{"compound": "fragmentation of surface-bound Ti(cyclo[CCHCHCHCH]) into Ti and cyclo[CCHCHCHCH] adsorbates on the (0001) face of Ti₅Si₃ (Si/Ti-terminated)", "method": "harmonic transition-state theory on r2SCAN+rVV10//rev-vdW-DF2", "remark": "the same calculation in rev-vdW-DF2 missed its lab check on barriers; run without spin, with rev-vdW-DF2's change with spin added; the program warned about an electronic state; the saddle has no imaginary mode on a rigid slab", "log10(k_f/s⁻¹) at 200 °C": 3.0, "log10(k_f/s⁻¹) at 300 °C": 4.7, "log10(k_f/s⁻¹) at 400 °C": 5.8, "log10 of the reverse rate constant in s⁻¹ at 300 °C, per site at unit coverages": 8.3}
{"compound": "the reaction Al(Me-amd)Cl2* → AlCl2* + Me-amd* on Al-terminated NiAl(100)", "system": "Me-amd: N,N'-dimethylacetamidinate", "method": "harmonic transition-state theory on RPBE//rev-vdW-DF2", "log10(k_f/s⁻¹) at 200 °C": 9.0, "log10(k_f/s⁻¹) at 300 °C": 9.9, "log10(k_f/s⁻¹) at 400 °C": 10.5, "log10 of the reactive uptake coefficient per gas-surface collision at T = 300 °C": 0.0}
{"compound": "the reaction BH3* → BH2* + H* on Ir(111) precovered with 21.3 B per nm²", "system": "1.03 nm² cell", "method": "harmonic transition-state theory on r2SCAN+rVV10//rev-vdW-DF2", "remark": "the same calculation in rev-vdW-DF2 missed its lab check on clean surfaces' barriers; the surface itself rearranges; the layer rearranges into a higher form than its reference, and a lower one may exist; the search may have missed a lower arrangement of the layer", "log10(k_f/s⁻¹) at 200 °C": 10.3, "log10(k_f/s⁻¹) at 300 °C": 10.9, "log10(k_f/s⁻¹) at 400 °C": 11.4, "log10 of the reverse rate constant in s⁻¹ at 300 °C, per site at unit coverages": 3.3, "log10 of the reactive uptake coefficient per gas-surface collision at T = 300 °C": 0.0}
{"compound": "the reaction CH2CHO* → CH2CO* + H* on Pt(111)", "method": "harmonic transition-state theory on optB88-vdW//rev-vdW-DF2", "remark": "the same calculation in rev-vdW-DF2 missed its lab check on barriers", "log10(k_f/s⁻¹) at 200 °C": 10.2, "log10(k_f/s⁻¹) at 300 °C": 10.7, "log10(k_f/s⁻¹) at 400 °C": 11.1, "log10 of the reverse rate constant in s⁻¹ at 300 °C, per site at unit coverages": 4.5}
{"compound": "SiHI₃* → SiHI₂* + I* on δ-Ni₂Si(100) (b < a < c), Ni-terminated, 15.3 Si nm⁻² precoverage", "system": "supercell area of 1.05 nm²", "method": "harmonic transition-state theory on rev-vdW-DF2", "remark": "this method missed its lab check on clean surfaces' barriers", "log10(k_f/s⁻¹) at 200 °C": 8.5, "log10(k_f/s⁻¹) at 300 °C": 9.2, "log10(k_f/s⁻¹) at 400 °C": 9.7, "log10 of the reverse rate constant in s⁻¹ at 300 °C, per site at unit coverages": -0.9, "log10 of the reactive uptake coefficient per gas-surface collision at T = 300 °C": -1.9}
{"compound": "the reaction Mo((CH3)3CN)2(N(CH3)2)2* → Mo((CH3)3CN)(N(CH3)2)2* + (CH3)3CN* on Mo(321) precovered with 7.8 O per nm²", "system": "1.67 nm² cell", "method": "harmonic transition-state theory on rev-vdW-DF2", "remark": "this method missed its lab check on clean surfaces' barriers; the layer rearranges into a higher form than its reference, and a lower one may exist; it may split as it lands; may be too fast, as any rise to the separated fragments isn't counted", "log10(k_f/s⁻¹) at 200 °C": 8.4, "log10(k_f/s⁻¹) at 300 °C": 9.4, "log10(k_f/s⁻¹) at 400 °C": 10.1}
{"compound": "reaction TiO(CH3CH(CH3)O)3* → TiO(CH3CH(CH3)O)2* + CH3CH(CH3)O* on N/Ti-terminated TiN(100)", "method": "harmonic transition-state theory on optB88-vdW//rev-vdW-DF2", "remark": "the same calculation in rev-vdW-DF2 missed its lab check on barriers", "log10(k_f/s⁻¹) at 200 °C": -2.1, "log10(k_f/s⁻¹) at 300 °C": 0.5, "log10(k_f/s⁻¹) at 400 °C": 2.3, "log10 of the reverse rate constant in s⁻¹ at 300 °C, per site at unit coverages": 7.7}
{"compound": "reaction Co(tmeda)* → Co(CH3N(CH3)CH2CHN(CH3)CH3)* + H* on Co/Si-terminated CoSi2(110)", "system": "tmeda: tetramethylethylenediamine", "method": "harmonic transition-state theory on RPBE//rev-vdW-DF2", "log10(k_f/s⁻¹) at 200 °C": 8.4, "log10(k_f/s⁻¹) at 300 °C": 9.4, "log10(k_f/s⁻¹) at 400 °C": 10.1, "log10 of the reverse rate constant in s⁻¹ at 300 °C, per site at unit coverages": 7.4}
{"compound": "reaction Hf(CH3O)(MeCp)(CH3)* → Hf(CH3O)(CH3)* + (MeCp)* on Hf/N-terminated HfN(100)", "method": "harmonic transition-state theory on optB88-vdW//rev-vdW-DF2", "remark": "the same calculation in rev-vdW-DF2 missed its lab check on barriers", "log10(k_f/s⁻¹) at 200 °C": -1.8, "log10(k_f/s⁻¹) at 300 °C": 0.7, "log10(k_f/s⁻¹) at 400 °C": 2.5, "log10 of the reverse rate constant in s⁻¹ at 300 °C, per site at unit coverages": 4.2}
{"compound": "surface reaction H₂* → 2 H* over the Si-terminated (110) plane of Mo₅Si₃", "method": "harmonic transition-state theory on rev-vdW-DF2", "remark": "this method missed its lab check on barriers; the path may rise further; probably too high; only an estimate, as no saddle converged", "log10(k_f/s⁻¹) at 200 °C": 10.6, "log10(k_f/s⁻¹) at 300 °C": 10.9, "log10(k_f/s⁻¹) at 400 °C": 11.1, "log10 of the reverse rate constant in s⁻¹ at 300 °C, per site at unit coverages": 5.6, "log10 of the reactive uptake coefficient per gas-surface collision at T = 300 °C": -0.6}
{"compound": "Ru(CH₂CHCH₂)₂(a) → Ru(CH₂CHCH₂)(CH₂CCH₂)(a) + H(a) on the Ru(0001) facet", "method": "harmonic transition-state theory on r2SCAN+rVV10//rev-vdW-DF2", "remark": "the same calculation in rev-vdW-DF2 missed its lab check on barriers", "log10(k_f/s⁻¹) at 200 °C": 8.3, "log10(k_f/s⁻¹) at 300 °C": 9.1, "log10(k_f/s⁻¹) at 400 °C": 9.7, "log10 of the reverse rate constant in s⁻¹ at 300 °C, per site at unit coverages": 4.3}
{"compound": "dissociation of adsorbed Si₃H₈ into adsorbed SiH₃SiH₂ and SiH₃ on the Si-terminated (112) surface of tetragonal WSi₂ carrying 6.4 Br atoms per nm²", "system": "supercell area of 1.24 nm²", "method": "harmonic transition-state theory on rev-vdW-DF2", "remark": "this method missed its lab check on clean surfaces' barriers; the surface itself rearranges; the layer has a lower arrangement that the search missed; the layer rearranges into a higher form than its reference, and a lower one may exist; DFT didn't follow the whole path", "log10(k_f/s⁻¹) at 200 °C": -7.2, "log10(k_f/s⁻¹) at 300 °C": -4.1, "log10(k_f/s⁻¹) at 400 °C": -1.9}
{"compound": "reaction TiCpCl3* → TiCl3* + (Cp)* on Al-terminated γ-TiAl(110) precovered with 7.3 CH3 per nm²", "system": "supercell area of 1.37 nm²", "method": "harmonic transition-state theory on RPBE//rev-vdW-DF2", "remark": "the surface itself rearranges; may include the slab's own magnetism; the layer rearranges into a lower form than its reference; the saddle has no imaginary mode on a rigid slab; the program warned about an electronic state; counts from the reactant's rearranged layer; a lower path may have been missed; DFT didn't follow the whole path; may be too fast, as any rise to the separated fragments isn't counted; the reactant is unbound in this method, so this means little", "log10(k_f/s⁻¹) at 200 °C": -5.4, "log10(k_f/s⁻¹) at 300 °C": -2.1, "log10(k_f/s⁻¹) at 400 °C": 0.3}
{"compound": "the reaction SiH3N(CH3)2* → N(CH3)2* + SiH3* on Ni/Si-terminated NiSi(111) precovered with 1.9 dmap per nm²", "system": "1.54 nm² cell, dmap: 1-dimethylamino-2-propoxide", "method": "harmonic transition-state theory on rev-vdW-DF2", "remark": "this method missed its lab check on clean surfaces' barriers; an adsorbed state may be short-lived; the layer has a lower arrangement that the search missed; may be too fast, as any rise to the separated fragments isn't counted", "log10(k_f/s⁻¹) at 200 °C": 9.4, "log10(k_f/s⁻¹) at 300 °C": 10.0, "log10(k_f/s⁻¹) at 400 °C": 10.5}
{"compound": "splitting of surface-bound MoOI₂ into surface-bound MoOI and one iodine adatom on the molybdenum/silicon-terminated (110) face of tetragonal MoSi₂", "method": "harmonic transition-state theory on r2SCAN+rVV10//rev-vdW-DF2", "remark": "the same calculation in rev-vdW-DF2 missed its lab check on barriers; the saddle has no imaginary mode on a rigid slab", "log10(k_f/s⁻¹) at 200 °C": 7.1, "log10(k_f/s⁻¹) at 300 °C": 8.1, "log10(k_f/s⁻¹) at 400 °C": 8.7, "log10 of the reverse rate constant in s⁻¹ at 300 °C, per site at unit coverages": 10.7}
{"compound": "CHCCHCHCC(a) → CCCHCHCC(a) + H(a) on the Rh(100) facet", "method": "harmonic transition-state theory on RPBE//rev-vdW-DF2", "log10(k_f/s⁻¹) at 200 °C": 5.6, "log10(k_f/s⁻¹) at 300 °C": 7.0, "log10(k_f/s⁻¹) at 400 °C": 8.0, "log10 of the reverse rate constant in s⁻¹ at 300 °C, per site at unit coverages": 7.1}
{"compound": "elementary step RuCl₄(ads) + Al(ads) → RuCl₃(ads) + AlCl(ads) on Al-terminated RuAl(100) at a precoverage of 14.9 Al nm⁻²", "system": "supercell area of 1.07 nm²", "method": "harmonic transition-state theory on optB88-vdW//rev-vdW-DF2", "remark": "the same calculation in rev-vdW-DF2 missed its lab check on clean surfaces' barriers; an adsorbed state may be short-lived; the layer is metastable; the barrier may be too low, as DFT didn't follow the whole path; only an estimate, as no saddle converged; may be too fast, as any rise to the separated fragments isn't counted; further bonds break past the saddle", "lg(k_f/s⁻¹) at 200 °C, site-normalised, unit coverages": 5.8, "lg(k_f/s⁻¹) at 300 °C, site-normalised, unit coverages": 7.1, "lg(k_f/s⁻¹) at 400 °C, site-normalised, unit coverages": 8.0}
{"compound": "reaction Ti(N(CH3)2)3(Cp)* → Ti(N(CH3)2)3* + (Cp)* on Si-terminated C54-TiSi2(111) precovered with 4.4 I per nm²", "system": "supercell area of 1.82 nm²", "method": "harmonic transition-state theory on r2SCAN+rVV10//rev-vdW-DF2", "remark": "the same calculation in rev-vdW-DF2 missed its lab check on clean surfaces' barriers; the layer rearranges into a higher form than its reference, and a lower one may exist; only an estimate, as no saddle converged; may be too fast, as any rise to the separated fragments isn't counted", "log10(k_f/s⁻¹) at 200 °C": -6.5, "log10(k_f/s⁻¹) at 300 °C": -3.5, "log10(k_f/s⁻¹) at 400 °C": -1.3, "log10(reaction probability per collision from the gas) at 300 °C, site blocking by the layer ignored": -16.8}
{"compound": "the reaction Mo(NH)F* + H* → Mo(NH)* + HF* on Mo/N-terminated β-Mo2N(001)", "method": "harmonic transition-state theory on rev-vdW-DF2", "remark": "this method missed its lab check on barriers", "lg(k_f/s⁻¹) at 200 °C, site-normalised, unit coverages": -15.4, "lg(k_f/s⁻¹) at 300 °C, site-normalised, unit coverages": -10.3, "lg(k_f/s⁻¹) at 400 °C, site-normalised, unit coverages": -6.7}
{"compound": "the reaction CoH(PF3)4* → Co(PF3)4* + H* on Co/Si-terminated CoSi(100) precovered with 10.2 H per nm²", "system": "1.56 nm² cell", "method": "harmonic transition-state theory on rev-vdW-DF2", "remark": "this method missed its lab check on clean surfaces' barriers; the barrier may be too high, as the path starts above the reactants' lowest state; no saddle, and the path may rise further; may be too fast, as any rise to the separated fragments isn't counted", "log10(k_f/s⁻¹) at 200 °C": 6.9, "log10(k_f/s⁻¹) at 300 °C": 7.8, "log10(k_f/s⁻¹) at 400 °C": 8.5, "log10(reaction probability per collision from the gas) at 300 °C, site blocking by the layer ignored": -5.1}
{"compound": "the reaction CHCHCHCHC* → CHCHC* + C2H2* on Si-terminated HfSi(210) (axes b < c < a)", "method": "harmonic transition-state theory on optB88-vdW//rev-vdW-DF2", "remark": "the same calculation in rev-vdW-DF2 missed its lab check on barriers; a much lower path may exist", "log10(k_f/s⁻¹) at 200 °C": -4.4, "log10(k_f/s⁻¹) at 300 °C": -1.4, "log10(k_f/s⁻¹) at 400 °C": 0.7, "log10 of the reverse rate constant in s⁻¹ at 300 °C, per site at unit coverages": 1.3}
{"compound": "adsorbed CH₃CH → adsorbed CH₃C + adsorbed H on η2-CuAl(001) with Al/Cu termination, lattice axes labelled so that b < c < a", "method": "harmonic transition-state theory on RPBE//rev-vdW-DF2", "log10(k_f/s⁻¹) at 200 °C": -4.4, "log10(k_f/s⁻¹) at 300 °C": -1.3, "log10(k_f/s⁻¹) at 400 °C": 0.9, "log10 of the reverse rate constant in s⁻¹ at 300 °C, per site at unit coverages": 2.4}
{"compound": "elementary step AlH₃Br* → AlH₂Br* + H* on D0₂₃-type ZrAl₃(110) with Al termination", "method": "harmonic transition-state theory on RPBE//rev-vdW-DF2", "log10(k_f/s⁻¹) at 200 °C": 12.6, "log10(k_f/s⁻¹) at 300 °C": 12.7, "log10(k_f/s⁻¹) at 400 °C": 12.8, "log10 of the reverse rate constant in s⁻¹ at 300 °C, per site at unit coverages": 9.6}
{"compound": "the reaction SiIOCH3* → SiOCH3* + I* on Si-terminated ZrSi2(021) (axes c < a < b)", "method": "harmonic transition-state theory on r2SCAN+rVV10//rev-vdW-DF2", "remark": "the same calculation in rev-vdW-DF2 missed its lab check on barriers", "log10(k_f/s⁻¹) at 200 °C": 9.6, "log10(k_f/s⁻¹) at 300 °C": 10.2, "log10(k_f/s⁻¹) at 400 °C": 10.5, "log10 of the reverse rate constant in s⁻¹ at 300 °C, per site at unit coverages": 1.5}
{"compound": "the reaction ScCl3* → ScCl2* + Cl* on Al/Sc-terminated Al3Sc(111) precovered with 3.4 CH3CH(CH2)CH3 per nm²", "system": "1.16 nm² cell", "method": "harmonic transition-state theory on r2SCAN+rVV10//rev-vdW-DF2", "remark": "the same calculation in rev-vdW-DF2 missed its lab check on clean surfaces' barriers; the layer rearranges into a higher form than its reference, and a lower one may exist; the saddle has no imaginary mode on a rigid slab; may be too fast, as any rise to the separated fragments isn't counted", "log10(k_f/s⁻¹) at 200 °C": 6.2, "log10(k_f/s⁻¹) at 300 °C": 7.3, "log10(k_f/s⁻¹) at 400 °C": 8.1}
{"compound": "reaction AlI* → Al* + I* on Al/Cu-terminated θ-CuAl2(101)", "method": "harmonic transition-state theory on rev-vdW-DF2", "remark": "this method missed its lab check on barriers", "log10(k_f/s⁻¹) at 200 °C": 10.0, "log10(k_f/s⁻¹) at 300 °C": 10.4, "log10(k_f/s⁻¹) at 400 °C": 10.6, "log10 of the reverse rate constant in s⁻¹ at 300 °C, per site at unit coverages": 8.8, "log10 of the reactive uptake coefficient per gas-surface collision at T = 300 °C": 0.0}
{"compound": "decomposition of surface-bound SiH₃Cl to surface-bound SiH₂Cl and H on Si-terminated IrSi(011) (b < a < c) bearing an Si precoverage of 7.6 per nm²", "system": "supercell area of 1.57 nm²", "method": "harmonic transition-state theory on r2SCAN+rVV10//rev-vdW-DF2", "remark": "the same calculation in rev-vdW-DF2 missed its lab check on clean surfaces' barriers", "log10(k_f/s⁻¹) at 200 °C": 9.9, "log10(k_f/s⁻¹) at 300 °C": 10.2, "log10(k_f/s⁻¹) at 400 °C": 10.4, "log10 of the reverse rate constant in s⁻¹ at 300 °C, per site at unit coverages": 0.7, "log10 of the reactive uptake coefficient per gas-surface collision at T = 300 °C": -1.5}
{"compound": "SiH₃N(CH₃)₂(ads) → SiH₂N(CH₃)₂(ads) + H(ads) on Si-terminated NbSi₂(101̄2), N(CH₃)₂-precovered at 3.9 nm⁻²", "system": "supercell area of 1.53 nm²", "method": "harmonic transition-state theory on optB88-vdW//rev-vdW-DF2", "remark": "the same calculation in rev-vdW-DF2 missed its lab check on clean surfaces' barriers; an adsorbed state may be short-lived; the layer rearranges into a higher form than its reference, and a lower one may exist; getting through the layer probably has a higher barrier; no saddle, as the path falls straight to the products; may be too fast, as any rise to the separated fragments isn't counted", "log10(k_f/s⁻¹) at 200 °C": 8.5, "log10(k_f/s⁻¹) at 300 °C": 8.7, "log10(k_f/s⁻¹) at 400 °C": 8.9}
{"compound": "Ta(CH₃)₃Cl₂_ad → Ta(CH₃)₂Cl₂_ad + CH₃_ad on H-precovered TaSi₂(101̄2) (Si-term., 13.8 H_ad/nm²)", "system": "supercell area of 1.53 nm²", "method": "harmonic transition-state theory on rev-vdW-DF2", "remark": "this method missed its lab check on clean surfaces' barriers; the surface itself rearranges; may be too fast, as any rise to the separated fragments isn't counted", "log10(k_f/s⁻¹) at 200 °C": 1.4, "log10(k_f/s⁻¹) at 300 °C": 3.1, "log10(k_f/s⁻¹) at 400 °C": 4.3, "log10(reaction probability per collision from the gas) at 300 °C, site blocking by the layer ignored": -9.7}
{"compound": "the reaction Ni(tmeda)Cl* + Al(CH3)2Cl2* → Ni(tmeda)(CH3)Cl* + Al(CH3)Cl2* on Al-terminated Ni2Al3(10-11)", "system": "tmeda: tetramethylethylenediamine", "method": "harmonic transition-state theory on rev-vdW-DF2", "remark": "this method missed its lab check on barriers; the barrier may be far too high, as the path may not begin at the reactant's lowest pose; further bonds break past the saddle", "lg(k_f/s⁻¹) at 200 °C, site-normalised, unit coverages": -5.4, "lg(k_f/s⁻¹) at 300 °C, site-normalised, unit coverages": -2.4, "lg(k_f/s⁻¹) at 400 °C, site-normalised, unit coverages": -0.3}
{"compound": "SiBrI₂_ad → SiI₂_ad + Br_ad on the (010) facet of ScSi terminated by both Sc and Si (axis lengths c < a < b)", "method": "harmonic transition-state theory on optB88-vdW//rev-vdW-DF2", "remark": "the same calculation in rev-vdW-DF2 missed its lab check on barriers; the saddle is mainly another motion than the bond's breaking; a reactant or product has no intact minimum; further bonds break past the saddle", "log10(k_f/s⁻¹) at 200 °C": 12.2, "log10(k_f/s⁻¹) at 300 °C": 12.2, "log10(k_f/s⁻¹) at 400 °C": 12.2}
{"compound": "cyclo[C(CF₃)CHC(CF₃)OSiHO]* → cyclo[C(CF₃)CHC(CF₃)OSiO]* + H* on Cu(111)", "method": "harmonic transition-state theory on RPBE//rev-vdW-DF2", "log10(k_f/s⁻¹) at 200 °C": 13.0, "log10(k_f/s⁻¹) at 300 °C": 13.1, "log10(k_f/s⁻¹) at 400 °C": 13.1, "log10 of the reverse rate constant in s⁻¹ at 300 °C, per site at unit coverages": 7.7}